Relaxed structures from a DFT study of an adatom of Ta on free-standing monolayer 2H-WS2

They can include metastable forms and reference structures, such as a clean host or a free molecule. Learned potentials proposed many of the starting structures, and made any amorphous part.

A slab (S72TaW36, charge -1, net moment 4 μB), relaxed in r2SCAN+rVV10:
109
Lattice="19.0199 0 0 -9.5099 16.4717 0 0 0 19" pbc="T T F"
S -0.002 1.833 7.216
S 3.171 1.829 7.207
S 6.343 1.832 7.207
S 9.515 1.83 7.214
S 12.683 1.822 7.226
S 15.844 1.815 7.231
S -1.588 4.572 7.213
S 1.585 4.579 7.208
S 4.757 4.58 7.209
S 7.927 4.58 7.214
S 11.095 4.575 7.218
S 14.263 4.573 7.216
S -3.171 7.319 7.212
S 0.001 7.323 7.211
S 3.172 7.328 7.216
S 6.344 7.331 7.228
S 9.505 7.327 7.226
S 12.677 7.32 7.216
S -4.759 10.064 7.212
S -1.582 10.065 7.211
S 1.598 10.073 7.227
S 11.078 10.068 7.231
S -6.338 12.808 7.216
S -3.166 12.809 7.208
S 0.008 12.809 7.216
S 9.513 12.806 7.243
S -7.927 15.555 7.215
S -4.755 15.557 7.207
S -1.58 15.556 7.209
S 1.596 15.555 7.227
S 7.922 15.56 7.243
S 4.768 10.084 7.25
S 7.905 10.074 7.257
S 3.192 12.813 7.25
S 6.378 12.833 7.35
S 4.751 15.535 7.256
W 0.009 0.012 8.788
W 3.173 0.002 8.773
W 6.343 0 8.768
W 9.509 0 8.778
W 12.678 0.002 8.801
W -1.584 2.748 8.781
W 4.757 2.747 8.769
W 7.926 2.746 8.773
W 11.095 2.746 8.781
W 1.589 2.752 8.772
W 14.262 2.751 8.785
W -3.171 5.491 8.776
W -0.002 5.492 8.772
W 3.169 5.492 8.772
W 6.34 5.49 8.778
W 9.511 5.49 8.781
W 12.681 5.491 8.78
W -4.755 8.234 8.776
W -1.586 8.235 8.773
W 1.582 8.235 8.779
W 4.75 8.232 8.79
W 7.926 8.233 8.802
W 11.099 8.23 8.785
W -6.337 10.98 8.781
W -3.169 10.978 8.772
W -0.002 10.979 8.779
W 3.171 10.982 8.811
W 9.492 10.974 8.798
W -7.91 13.727 8.788
W -4.747 13.727 8.771
W -1.584 13.725 8.771
W 1.58 13.723 8.79
W 8.002 13.77 8.824
W 6.324 16.459 8.798
W 6.335 10.963 8.851
W 4.736 13.731 8.85
S 0.01 1.85 10.343
S 3.175 1.833 10.332
S 6.34 1.83 10.331
S 9.506 1.831 10.339
S 15.849 1.839 10.348
S -1.585 4.58 10.338
S 1.585 4.579 10.334
S 4.753 4.573 10.334
S 7.924 4.572 10.339
S 11.095 4.575 10.343
S 14.267 4.582 10.345
S -3.169 7.321 10.337
S -0.004 7.318 10.337
S 3.161 7.312 10.343
S 12.686 7.318 10.345
S -4.751 10.064 10.338
S -1.589 10.063 10.337
S 11.102 10.06 10.348
S -6.317 12.81 10.342
S -3.166 12.809 10.334
S -0.012 12.808 10.343
S -7.912 15.564 10.349
S -4.749 15.559 10.332
S -1.588 15.556 10.334
S 12.676 1.84 10.352
S 6.337 7.309 10.352
S 9.517 7.312 10.352
S 4.731 10.029 10.382
S 7.933 10.047 10.394
S 1.573 10.059 10.351
S 3.126 12.809 10.381
S 9.572 12.802 10.421
S 1.573 15.559 10.351
S 4.743 15.573 10.393
S 7.947 15.613 10.42
S 6.089 12.666 10.705
Ta 7.844 13.678 11.793

A slab (S72TaW36, charge -1, net moment 2 μB), relaxed in r2SCAN+rVV10:
109
Lattice="19.0199 0 0 -9.5099 16.4717 0 0 0 19" pbc="T T F"
S -0.007 1.85 7.369
S 3.181 1.827 7.359
S 6.361 1.828 7.379
S 9.531 1.822 7.417
S 15.831 1.816 7.443
S -1.6 4.576 7.387
S 1.583 4.59 7.354
S 4.769 4.58 7.369
S 7.94 4.575 7.399
S 11.1 4.568 7.42
S 14.256 4.568 7.418
S -3.181 7.324 7.395
S -0.007 7.332 7.378
S 3.169 7.331 7.38
S 6.357 7.333 7.413
S 9.505 7.33 7.429
S 12.672 7.321 7.416
S -4.767 10.067 7.405
S -1.585 10.071 7.395
S 1.599 10.084 7.421
S 11.072 10.067 7.447
S -6.337 12.808 7.408
S -3.156 12.806 7.389
S 0.021 12.814 7.419
S 9.544 12.765 7.419
S -7.908 15.549 7.373
S -4.74 15.551 7.379
S -1.561 15.554 7.403
S 12.688 1.803 7.457
S 4.766 10.089 7.473
S 7.895 10.089 7.498
S 3.22 12.828 7.517
S 1.617 15.554 7.461
S 7.89 15.595 7.456
S 4.767 15.51 7.552
S 6.407 12.853 7.718
W 0.042 0.033 8.934
W 3.182 0.004 8.935
W 6.348 0.001 8.946
W 4.762 2.744 8.927
W 1.598 2.764 8.915
W 0 5.496 8.931
W 3.169 5.486 8.925
W -4.733 13.727 8.948
W 9.512 -0.001 8.989
W 7.93 2.743 8.959
W 11.096 2.746 8.993
W -1.581 2.758 8.962
W 14.264 2.758 9.003
W -3.171 5.498 8.961
W 6.343 5.483 8.952
W 9.512 5.486 8.977
W 12.68 5.494 8.98
W -4.755 8.238 8.969
W -1.589 8.236 8.951
W 1.575 8.229 8.952
W 4.741 8.207 8.971
W 7.925 8.225 9.011
W 11.098 8.225 8.992
W -6.338 10.983 8.979
W -3.17 10.98 8.959
W -0.009 10.976 8.972
W 3.155 10.963 9.035
W 9.497 10.974 9.03
W -1.585 13.723 8.965
W 1.57 13.72 9.019
W -7.926 13.751 8.958
W 8.152 13.827 9.041
W 12.682 -0.001 9.057
W 15.829 0.045 9.067
W 6.305 10.911 9.116
W 4.717 13.723 9.171
S 3.176 1.84 10.484
S 6.332 1.831 10.505
S 9.497 1.835 10.542
S 0.043 1.866 10.495
S -1.57 4.592 10.512
S 1.589 4.578 10.487
S 4.747 4.564 10.494
S 7.917 4.566 10.524
S 11.094 4.581 10.546
S 14.271 4.601 10.544
S -3.164 7.325 10.524
S -0.007 7.31 10.507
S 3.146 7.284 10.51
S 6.326 7.285 10.54
S 12.693 7.321 10.545
S 1.546 10.031 10.548
S -4.748 10.069 10.531
S -1.597 10.056 10.524
S -6.325 12.836 10.514
S -3.17 12.809 10.524
S -0.036 12.797 10.548
S -7.898 15.587 10.528
S -4.749 15.563 10.502
S -1.6 15.555 10.527
S 12.673 1.859 10.58
S 15.859 1.907 10.578
S 9.517 7.3 10.556
S 4.682 9.943 10.597
S 7.933 10.021 10.623
S 11.116 10.051 10.558
S 3.062 12.781 10.632
S 1.554 15.557 10.584
S 9.576 12.76 10.708
S 4.749 15.59 10.668
S 7.974 15.812 10.693
S 5.897 12.449 11.051
Ta 7.665 13.718 11.646

A slab (S72TaW36, charge -2, net moment 1 μB), relaxed in r2SCAN+rVV10:
109
Lattice="19.0199 0 0 -9.5099 16.4717 0 0 0 19" pbc="T T F"
S 0 2.104 7.54
S 6.344 1.853 7.745
S 9.511 1.861 7.731
S 12.677 1.853 7.746
S 0.001 12.773 7.733
S -1.571 15.536 7.71
S 1.572 15.536 7.711
S 3.198 1.773 7.793
S 15.823 1.773 7.794
S -1.613 4.605 7.766
S 1.614 4.605 7.766
S 4.767 4.592 7.788
S 7.933 4.625 7.786
S 11.088 4.625 7.787
S 14.254 4.592 7.789
S -3.186 7.325 7.796
S 0.001 7.315 7.775
S 3.187 7.325 7.796
S 6.368 7.366 7.839
S 12.653 7.366 7.84
S -1.591 10.039 7.775
S 1.592 10.039 7.775
S -4.776 10.062 7.841
S 4.777 10.062 7.841
S -3.169 12.778 7.778
S 3.17 12.778 7.778
S -4.736 15.529 7.819
S 4.737 15.529 7.82
S 9.511 7.39 7.863
S 7.974 10.147 7.941
S 11.047 10.146 7.941
S -6.324 12.789 7.883
S 6.326 12.789 7.883
S -7.795 15.437 7.87
S 7.796 15.437 7.871
S 9.51 12.957 8.132
W 0.001 0.17 8.919
W 6.406 0.005 9.294
W 9.511 0.001 9.27
W 12.615 0.006 9.294
W -1.579 2.739 9.276
W 1.58 2.739 9.275
W 4.768 2.747 9.332
W 14.253 2.747 9.333
W 7.931 2.761 9.31
W 11.09 2.761 9.311
W 0.001 5.485 9.326
W -1.581 8.219 9.348
W 1.583 8.219 9.348
W 0.001 10.961 9.324
W -1.558 13.709 9.299
W 1.56 13.709 9.299
W 3.177 5.497 9.35
W 6.347 5.504 9.364
W 9.511 5.517 9.372
W 12.674 5.504 9.364
W 15.844 5.497 9.351
W -4.742 8.226 9.389
W 4.743 8.226 9.388
W 7.927 8.267 9.444
W 11.094 8.267 9.444
W -3.142 10.96 9.361
W 3.143 10.96 9.361
W -4.685 13.683 9.399
W 4.686 13.683 9.4
W -6.268 16.43 9.441
W 6.269 16.43 9.441
W -6.299 10.979 9.461
W 6.3 10.979 9.461
W 9.51 11.055 9.561
W -7.687 13.707 9.641
W 7.688 13.707 9.642
S 0.001 1.66 10.765
S -1.538 15.553 10.849
S 1.538 15.553 10.85
S 6.367 1.831 10.871
S 9.51 1.823 10.853
S 12.654 1.831 10.872
S 3.174 1.855 10.9
S 15.847 1.855 10.901
S -1.577 4.539 10.877
S 1.578 4.539 10.877
S 4.759 4.566 10.908
S 7.929 4.564 10.908
S 11.092 4.565 10.909
S 14.262 4.566 10.908
S -3.147 7.302 10.93
S 0.001 7.294 10.906
S 3.148 7.301 10.93
S -1.556 10.045 10.909
S 1.557 10.045 10.909
S -3.073 12.792 10.918
S 0.001 12.801 10.871
S 3.074 12.791 10.919
S -4.566 15.565 10.906
S 4.567 15.565 10.907
S 6.324 7.308 10.958
S 9.51 7.315 10.981
S 12.697 7.308 10.959
S -4.686 10.031 10.964
S 4.687 10.03 10.964
Ta 9.511 15.536 11.045
S 7.896 10.072 11.051
S 11.125 10.072 11.051
S -6.122 12.71 11.09
S 6.123 12.71 11.09
S 9.511 12.957 11.156
S -7.23 15.344 11.459
S 7.231 15.345 11.46

A slab (S72TaW36, net moment 1 μB), relaxed in r2SCAN+rVV10:
109
Lattice="19.0199 0 0 -9.5099 16.4717 0 0 0 19" pbc="T T F"
S 0.008 1.903 6.799
S -6.273 12.781 6.799
S 9.478 12.787 6.831
S -7.94 15.547 6.79
S 7.888 15.54 6.831
S 3.164 1.788 6.877
S 6.327 1.822 6.893
S 9.498 1.826 6.898
S 12.668 1.828 6.891
S 15.835 1.828 6.866
S -1.589 4.595 6.863
S 1.597 4.591 6.867
S 4.752 4.561 6.89
S 7.916 4.566 6.898
S 11.084 4.568 6.892
S 14.258 4.575 6.879
S -3.166 7.322 6.874
S 0.01 7.331 6.875
S 3.18 7.326 6.889
S 6.341 7.313 6.898
S 9.503 7.31 6.891
S 12.677 7.314 6.879
S -4.74 10.052 6.863
S -1.571 10.068 6.875
S 1.598 10.073 6.888
S 4.765 10.067 6.896
S 7.937 10.058 6.893
S 11.086 10.053 6.866
S -3.15 12.813 6.867
S 0.01 12.817 6.889
S 3.177 12.819 6.896
S 6.336 12.808 6.883
S -4.794 15.572 6.877
S -1.598 15.56 6.89
S 1.58 15.56 6.898
S 4.755 15.569 6.892
W -0.013 0.043 8.31
W -7.893 13.693 8.31
W 15.865 0.016 8.437
W 1.581 2.743 8.411
W 4.734 2.723 8.447
W 14.262 2.747 8.443
W -1.585 2.752 8.407
W -3.17 5.493 8.436
W 0.003 5.496 8.43
W 3.171 5.49 8.446
W 12.676 5.487 8.446
W -4.752 8.234 8.436
W -1.58 8.238 8.438
W 1.591 8.239 8.447
W 11.095 8.231 8.443
W -6.333 10.977 8.407
W -3.163 10.98 8.43
W 0.007 10.984 8.447
W 9.532 10.985 8.437
W -4.758 13.723 8.412
W -1.585 13.727 8.446
W 7.934 13.731 8.416
W -6.436 16.416 8.44
W -3.199 16.464 8.447
W 12.677 0.003 8.459
W 7.91 2.736 8.461
W 11.087 2.742 8.458
W 6.332 5.48 8.459
W 9.504 5.484 8.458
W 4.761 8.236 8.458
W 7.927 8.231 8.459
W 3.18 10.986 8.456
W 6.354 10.985 8.455
W 1.589 13.73 8.458
W 4.766 13.735 8.455
W -0.012 16.469 8.459
S 0.016 1.814 9.951
S 3.119 1.777 9.99
S 6.312 1.814 10.017
S 9.499 1.826 10.023
S 12.681 1.835 10.017
S 15.863 1.847 9.993
S -1.579 4.569 9.988
S 1.581 4.565 9.99
S 4.738 4.555 10.014
S 7.916 4.567 10.023
S 11.094 4.574 10.017
S 14.268 4.578 10.003
S -3.167 7.322 9.999
S 0.002 7.319 10.002
S 3.17 7.318 10.013
S 6.34 7.314 10.021
S 9.515 7.319 10.017
S 12.684 7.321 10.003
S -4.757 10.073 9.988
S -1.585 10.067 10.002
S 1.589 10.068 10.013
S 4.766 10.07 10.018
S 7.946 10.073 10.01
S 11.117 10.068 9.993
S -6.346 12.832 9.951
S -3.181 12.812 9.99
S -0.002 12.811 10.013
S 3.18 12.818 10.018
S 6.361 12.823 10.005
S 9.537 12.864 10.023
S -4.826 15.538 9.99
S -1.611 15.551 10.014
S 1.58 15.559 10.021
S 4.772 15.571 10.01
S 7.984 15.553 10.023
Ta -8.575 15.181 10.449
S -7.461 15.822 12.21

A slab (S72TaW36, net moment 1 μB), relaxed in HSE06:
109
Lattice="18.9535 0 0 -9.4768 16.4142 0 0 0 19" pbc="T T F"
S 0.008 1.896 6.791
S -6.252 12.737 6.791
S 9.445 12.741 6.821
S -7.911 15.494 6.788
S 7.86 15.487 6.821
S 3.153 1.78 6.869
S 6.304 1.815 6.883
S 9.464 1.82 6.887
S 12.623 1.821 6.879
S 15.779 1.822 6.855
S 4.736 4.545 6.88
S 7.888 4.549 6.887
S -1.584 4.579 6.85
S 1.591 4.575 6.856
S 11.045 4.552 6.88
S 14.207 4.559 6.867
S -3.155 7.297 6.861
S 0.01 7.306 6.863
S 3.17 7.3 6.877
S 6.319 7.288 6.887
S 9.469 7.285 6.879
S 12.632 7.288 6.867
S -4.723 10.016 6.85
S -1.565 10.033 6.863
S 1.593 10.038 6.877
S 4.749 10.033 6.885
S 7.909 10.024 6.882
S 11.047 10.017 6.855
S -3.139 12.768 6.856
S 0.01 12.772 6.877
S 3.166 12.774 6.885
S 6.315 12.765 6.873
S -4.779 15.518 6.869
S -1.593 15.507 6.88
S 1.574 15.506 6.887
S 4.738 15.515 6.882
W -0.016 0.043 8.301
W -7.867 13.643 8.301
W 12.633 0.004 8.443
W 15.808 0.017 8.423
W -1.581 2.745 8.392
W 1.575 2.735 8.397
W 4.718 2.713 8.434
W 7.883 2.727 8.445
W 11.048 2.733 8.442
W 14.211 2.738 8.427
W -3.159 5.475 8.418
W 0.002 5.477 8.413
W 3.16 5.471 8.43
W 6.31 5.461 8.444
W 9.47 5.465 8.442
W 12.631 5.468 8.429
W -4.735 8.204 8.418
W -1.574 8.209 8.421
W 1.586 8.211 8.431
W 4.744 8.208 8.442
W 7.899 8.202 8.443
W 11.056 8.202 8.427
W -6.311 10.936 8.392
W -3.152 10.941 8.413
W 0.007 10.945 8.431
W 3.169 10.948 8.44
W 6.331 10.947 8.439
W 9.498 10.945 8.422
W -4.741 13.674 8.397
W -1.579 13.679 8.43
W 1.583 13.682 8.442
W 4.75 13.687 8.439
W 7.908 13.684 8.402
W -6.41 16.36 8.43
W -3.188 16.407 8.434
W -0.012 16.412 8.444
S 0.012 1.813 9.932
S -6.321 12.781 9.932
S 3.108 1.775 9.972
S 6.292 1.808 9.998
S 9.466 1.82 10.002
S 12.637 1.829 9.996
S 15.807 1.843 9.973
S 4.721 4.54 9.994
S -1.575 4.556 9.967
S 1.574 4.551 9.97
S 7.889 4.551 10.002
S 11.055 4.558 9.996
S 14.218 4.563 9.982
S -3.156 7.297 9.977
S 0.001 7.294 9.98
S 3.158 7.293 9.993
S 6.317 7.289 10.001
S 9.482 7.293 9.996
S 12.641 7.295 9.982
S -4.739 10.036 9.966
S -1.58 10.032 9.98
S 1.584 10.033 9.992
S 4.749 10.035 9.998
S 7.918 10.036 9.99
S 11.079 10.031 9.973
S -3.168 12.765 9.97
S -0.002 12.766 9.992
S 3.169 12.773 9.998
S 6.34 12.779 9.984
S 9.504 12.817 10.003
S -4.806 15.481 9.973
S -1.604 15.496 9.994
S 1.574 15.504 10.001
S 4.754 15.516 9.99
S 7.955 15.5 10.003
Ta -8.54 15.131 10.452
S -7.435 15.77 12.212

A slab (S72TaW36, charge +2, net moment 1 μB), relaxed in HSE06:
109
Lattice="18.9535 0 0 -9.4768 16.4142 0 0 0 19" pbc="T T F"
S 0.003 2.045 7.566
S 6.321 1.83 7.715
S 9.476 1.833 7.701
S 12.631 1.83 7.714
S -1.607 4.59 7.717
S 1.608 4.591 7.718
S 4.751 4.561 7.733
S 7.903 4.577 7.724
S 11.05 4.577 7.724
S 14.202 4.561 7.731
S -3.174 7.304 7.731
S 0 7.297 7.723
S 3.175 7.304 7.733
S -1.588 10.027 7.728
S 1.589 10.027 7.729
S -3.178 12.759 7.744
S 0 12.754 7.715
S 3.179 12.759 7.745
S -1.579 15.49 7.703
S 1.579 15.49 7.703
S 3.187 1.772 7.762
S 15.767 1.772 7.759
S 6.337 7.313 7.756
S 9.477 7.32 7.767
S 12.616 7.313 7.754
S -4.758 10.034 7.764
S 4.759 10.034 7.765
S 7.932 10.063 7.828
S 11.021 10.063 7.827
S -7.797 15.394 7.786
S 7.796 15.392 7.787
S -4.756 15.493 7.796
S 4.755 15.493 7.795
S -6.364 12.772 7.87
S 6.364 12.771 7.87
S 9.477 12.817 7.972
W -0.002 0.123 8.897
W 6.354 0.009 9.279
W 9.477 -0.001 9.255
W 12.599 0.009 9.279
W 4.757 2.734 9.294
W 7.904 2.742 9.271
W 11.05 2.742 9.27
W 14.197 2.734 9.292
W 1.625 2.761 9.258
W 17.328 2.758 9.256
W 0 5.47 9.277
W 3.172 5.482 9.29
W 6.327 5.473 9.295
W 9.477 5.474 9.298
W 12.627 5.473 9.294
W 15.782 5.482 9.288
W -1.581 8.203 9.286
W 1.581 8.203 9.287
W 4.74 8.201 9.311
W 7.902 8.205 9.345
W 11.052 8.206 9.344
W 14.214 8.201 9.309
W -3.153 10.935 9.305
W 0 10.934 9.281
W 3.153 10.936 9.306
W -1.573 13.671 9.278
W 1.573 13.671 9.278
W 6.31 10.912 9.369
W 9.477 10.946 9.446
W 12.644 10.911 9.367
W -4.707 13.661 9.354
W 4.707 13.661 9.354
W -6.303 16.388 9.407
W 6.302 16.39 9.404
W -7.865 13.692 9.529
W 7.866 13.691 9.529
S 0 1.822 10.747
S 6.347 1.831 10.843
S 9.477 1.819 10.822
S 12.607 1.831 10.842
S 7.902 4.549 10.848
S 11.052 4.549 10.848
S -1.588 4.568 10.834
S 1.588 4.57 10.836
S 14.205 4.562 10.848
S 0 7.287 10.841
S -1.566 10.019 10.85
S 0 12.76 10.837
S -1.549 15.501 10.829
S 1.549 15.502 10.829
S 3.179 1.863 10.869
S 15.774 1.864 10.867
S 4.749 4.562 10.85
S -3.151 7.291 10.856
S 3.152 7.292 10.858
S 6.31 7.275 10.876
S 9.477 7.268 10.89
S 12.645 7.275 10.875
S -4.7 9.999 10.888
S 1.566 10.02 10.85
S 4.7 10 10.889
S 7.874 9.991 10.949
S 11.08 9.991 10.948
S -3.108 12.75 10.876
S 3.108 12.75 10.876
S -4.605 15.511 10.882
S 4.606 15.512 10.882
S -6.222 12.674 10.95
S 6.222 12.675 10.951
S 9.477 12.75 11.081
Ta 9.481 15.887 11.258
S -7.291 15.245 11.434
S 7.297 15.248 11.43

A slab (S72TaW36, charge +1, net moment 4 μB), relaxed in HSE06:
109
Lattice="18.9535 0 0 -9.4768 16.4142 0 0 0 19" pbc="T T F"
S 0.001 1.824 7.082
S 3.163 1.826 7.067
S 6.319 1.825 7.062
S 9.477 1.824 7.057
S 12.636 1.825 7.062
S 15.791 1.826 7.067
S -1.581 4.554 7.071
S 1.582 4.554 7.071
S 4.74 4.559 7.062
S 7.898 4.56 7.056
S 11.056 4.56 7.056
S 14.214 4.559 7.062
S -3.159 7.294 7.06
S 0.001 7.289 7.064
S 3.16 7.294 7.06
S 6.319 7.295 7.057
S 9.477 7.295 7.056
S 12.636 7.295 7.057
S -4.739 10.031 7.06
S -1.58 10.031 7.06
S 1.581 10.031 7.06
S 4.74 10.031 7.06
S 7.899 10.03 7.062
S 11.056 10.03 7.062
S -6.323 12.768 7.071
S -3.164 12.77 7.064
S 0.001 12.768 7.06
S 3.165 12.77 7.064
S 6.325 12.768 7.071
S 9.477 12.762 7.067
S -7.897 15.502 7.082
S -4.742 15.507 7.071
S -1.58 15.503 7.06
S 1.581 15.503 7.06
S 4.743 15.507 7.071
S 7.898 15.502 7.082
W 0.001 0 8.622
W 3.167 0.018 8.634
W 6.322 0.003 8.623
W 9.477 0.002 8.618
W 12.632 0.003 8.623
W 15.788 0.018 8.634
W 1.599 2.733 8.635
W 4.746 2.74 8.625
W 7.9 2.738 8.617
W 11.055 2.738 8.617
W 14.209 2.74 8.625
W 17.356 2.733 8.634
W 0.001 5.468 8.628
W 3.164 5.474 8.623
W 6.321 5.472 8.617
W 9.477 5.472 8.615
W 12.633 5.472 8.617
W 15.791 5.474 8.623
W -4.739 8.207 8.618
W -1.58 8.206 8.619
W 1.581 8.207 8.619
W 4.74 8.207 8.618
W 7.899 8.204 8.617
W 11.056 8.204 8.617
W -3.159 10.943 8.619
W 0.001 10.943 8.618
W 3.161 10.943 8.619
W 6.319 10.938 8.623
W 9.477 10.935 8.625
W 12.636 10.938 8.623
W -4.741 13.681 8.628
W -1.579 13.68 8.619
W 1.58 13.68 8.619
W 4.742 13.681 8.628
W 7.91 13.664 8.635
W 11.045 13.664 8.634
S 0 1.838 10.202
S 3.178 1.835 10.198
S 6.328 1.828 10.181
S 9.477 1.826 10.176
S 12.627 1.828 10.181
S 15.776 1.835 10.197
S -1.587 4.569 10.185
S 1.588 4.569 10.185
S 4.747 4.566 10.181
S 7.901 4.561 10.175
S 11.054 4.561 10.175
S 14.208 4.566 10.181
S -3.16 7.299 10.178
S 0.001 7.298 10.179
S 3.162 7.299 10.178
S 6.32 7.295 10.176
S 9.477 7.292 10.175
S 12.635 7.295 10.176
S -4.736 10.027 10.179
S -1.578 10.031 10.177
S 1.58 10.031 10.177
S 4.737 10.027 10.178
S 7.896 10.021 10.181
S 11.058 10.021 10.181
S 9.477 12.745 10.198
S -6.313 12.755 10.185
S -3.156 12.766 10.179
S 0.001 12.766 10.177
S 3.158 12.766 10.179
S 6.314 12.755 10.185
S -7.883 15.495 10.202
S -4.726 15.505 10.185
S -1.575 15.503 10.179
S 1.576 15.503 10.178
S 4.727 15.505 10.185
S 7.885 15.495 10.202
Ta 0.004 -0.001 11.944

A slab (S72TaW36, net moment 1 μB), relaxed in HSE06:
109
Lattice="18.9535 0 0 -9.4768 16.4142 0 0 0 19" pbc="T T F"
S -0.001 2.015 7.592
S -1.564 15.485 7.648
S 1.566 15.486 7.65
S 6.324 1.856 7.687
S 9.478 1.86 7.669
S 12.63 1.856 7.69
S -1.6 4.56 7.749
S 1.599 4.56 7.747
S 4.748 4.58 7.741
S 7.904 4.613 7.725
S 11.05 4.613 7.727
S 14.206 4.58 7.745
S 0 7.268 7.744
S -1.586 9.996 7.725
S 1.586 9.996 7.725
S -3.161 12.734 7.714
S 0.001 12.726 7.677
S 3.162 12.735 7.716
S 3.19 1.785 7.752
S 15.763 1.784 7.755
S -3.172 7.288 7.755
S 3.171 7.288 7.753
S 6.344 7.339 7.779
S 12.61 7.338 7.781
S 9.477 7.361 7.797
S -4.76 10.025 7.778
S 4.76 10.026 7.778
S -6.329 12.761 7.842
S 6.329 12.762 7.843
S -7.74 15.398 7.784
S 7.738 15.399 7.786
S -4.715 15.486 7.752
S 4.715 15.487 7.755
S 7.951 10.107 7.869
S 11.003 10.107 7.87
S 9.476 12.897 8.048
W 0 0.041 8.901
W 6.385 0.01 9.227
W 9.477 0.005 9.204
W 12.568 0.011 9.23
W 7.908 2.758 9.246
W 11.046 2.758 9.248
W -1.558 13.665 9.233
W 1.559 13.665 9.234
W 1.608 2.709 9.271
W 4.762 2.742 9.283
W 14.192 2.742 9.287
W 17.346 2.708 9.273
W 0 5.447 9.303
W 3.167 5.467 9.31
W 6.328 5.488 9.305
W 9.477 5.498 9.307
W 12.625 5.488 9.307
W 15.787 5.467 9.312
W -4.733 8.2 9.33
W -1.577 8.187 9.301
W 1.577 8.187 9.301
W 4.733 8.2 9.329
W -3.137 10.926 9.297
W 0 10.921 9.265
W 3.138 10.926 9.297
W -4.672 13.654 9.325
W 4.672 13.654 9.327
W 7.901 8.239 9.375
W 11.052 8.238 9.376
W -6.294 10.934 9.384
W 6.294 10.934 9.384
W -6.228 16.397 9.378
W 6.228 16.397 9.382
W 9.477 11.008 9.487
W -7.729 13.725 9.551
W 7.73 13.726 9.552
S 0.001 1.619 10.726
S 6.361 1.825 10.809
S 9.476 1.818 10.786
S 12.592 1.825 10.812
S 1.582 4.519 10.849
S 7.905 4.551 10.844
S 11.048 4.552 10.845
S -1.557 10.017 10.847
S 1.557 10.017 10.847
S -3.075 12.754 10.846
S 0 12.761 10.801
S 3.074 12.753 10.847
S -4.541 15.515 10.838
S -1.531 15.501 10.778
S 1.53 15.501 10.78
S 4.54 15.514 10.841
S 3.2 1.847 10.863
S 15.754 1.847 10.866
S -1.581 4.519 10.851
S 4.756 4.555 10.856
S 14.198 4.555 10.859
S -3.145 7.28 10.876
S 0 7.27 10.861
S 3.145 7.279 10.874
S 6.307 7.288 10.893
S 9.476 7.289 10.912
S 12.646 7.288 10.895
S -4.681 10.008 10.894
S 4.681 10.007 10.894
S 7.87 10.038 10.975
S 11.084 10.039 10.975
S -6.146 12.693 10.972
S 6.147 12.692 10.973
S 9.477 12.909 11.109
Ta 9.476 15.536 11.133
S -7.184 15.312 11.404
S 7.183 15.311 11.408

A slab (S72TaW36, charge -1), relaxed in HSE06:
109
Lattice="18.9535 0 0 -9.4768 16.4142 0 0 0 19" pbc="T T F"
S -0.003 2.077 7.574
S 6.328 1.853 7.73
S 9.478 1.859 7.715
S 12.627 1.853 7.731
S 0 12.728 7.72
S -1.563 15.484 7.695
S 1.565 15.484 7.695
S 3.197 1.776 7.778
S 15.758 1.775 7.78
S -1.608 4.582 7.762
S 1.607 4.582 7.759
S 4.754 4.583 7.775
S 7.907 4.614 7.771
S 11.048 4.614 7.771
S 14.2 4.582 7.777
S -3.176 7.297 7.787
S 0 7.282 7.769
S 3.175 7.298 7.786
S 6.347 7.344 7.825
S 12.606 7.343 7.826
S 9.477 7.367 7.848
S -4.759 10.026 7.826
S -1.586 10.002 7.764
S 1.585 10.002 7.764
S 4.758 10.027 7.826
S -3.157 12.733 7.762
S 3.157 12.733 7.763
S -7.726 15.382 7.828
S 7.739 15.382 7.838
S -4.708 15.479 7.8
S 4.712 15.478 7.802
S 7.95 10.116 7.928
S 11.002 10.115 7.927
S -6.313 12.749 7.886
S 6.313 12.75 7.886
S 9.476 12.925 8.129
W 0.012 0.106 8.866
W 6.388 0.009 9.273
W 9.478 0.005 9.25
W 12.568 0.008 9.274
W 1.598 2.723 9.268
W 4.759 2.744 9.315
W 14.196 2.743 9.317
W 17.354 2.722 9.271
W 7.907 2.758 9.291
W 11.047 2.758 9.291
W 0 5.457 9.317
W 3.168 5.474 9.336
W 6.328 5.49 9.346
W 12.626 5.489 9.347
W 15.785 5.474 9.338
W -1.576 8.189 9.334
W 1.576 8.189 9.333
W -3.133 10.924 9.342
W 0 10.921 9.307
W 3.132 10.924 9.343
W -1.554 13.664 9.28
W 1.554 13.664 9.28
W 9.477 5.5 9.353
W -4.73 8.2 9.372
W 4.729 8.2 9.372
W 7.9 8.242 9.426
W 11.053 8.241 9.426
W -6.283 10.932 9.439
W 6.281 10.932 9.441
W -4.663 13.645 9.377
W 4.663 13.643 9.379
W -6.226 16.391 9.417
W 6.228 16.392 9.418
W 9.477 11.019 9.543
W -7.68 13.704 9.629
W 7.675 13.696 9.633
S 0.002 1.611 10.714
S 6.352 1.828 10.848
S 9.477 1.82 10.83
S 12.601 1.827 10.849
S 0 12.757 10.847
S -1.53 15.502 10.825
S 1.531 15.502 10.825
S 3.18 1.854 10.884
S 15.774 1.852 10.887
S -1.576 4.518 10.862
S 1.577 4.517 10.861
S 4.748 4.554 10.888
S 7.902 4.552 10.887
S 11.051 4.552 10.888
S 14.205 4.554 10.89
S -3.139 7.276 10.91
S 0 7.266 10.888
S 3.138 7.275 10.909
S 6.303 7.286 10.938
S 12.65 7.286 10.938
S -4.671 9.999 10.942
S -1.553 10.011 10.888
S 1.552 10.011 10.888
S 4.669 9.997 10.943
S -3.063 12.75 10.895
S 3.062 12.749 10.896
S -4.541 15.517 10.883
S 4.544 15.517 10.884
S 9.477 7.29 10.96
S 7.868 10.04 11.027
S 11.086 10.041 11.027
S -6.11 12.675 11.046
Ta 9.478 15.491 11.049
S 6.105 12.671 11.051
S 9.476 12.92 11.155
S -7.188 15.309 11.426
S 7.192 15.306 11.425
